According to HSE06 on r2SCAN geometries, a Ga atom (bonded to 4 O; 3.00 Å from the defect) at an O vacancy holding one H (charge -1; as H on metal; the missing O was bonded to 2 Ga and 2 Zn; nearest metals Ga at 1.8 Å, Zn at 2.1 Å, Zn at 2.1 Å, Ga at 2.4 Å and Ga at 3.3 Å) in amorphous Ga-Zn-O with Ga:Zn = 2:1 (remark: such values missed their lab check; a learned potential made the glass; metals trap two of the electrons; includes a lasting rearrangement of the glass) has a quadrupole interaction constant C_Q of the ⁷¹Ga nucleus of 11.2 MHz.